crystal & space group & method & remark & ΔE relative to the P2 configuration [meV atom⁻¹] \\
\hline
In2AlGaP2As2 & P1 & B3LYP & doubtful: it includes the strain energy of another functional's geometry & 5.170 \\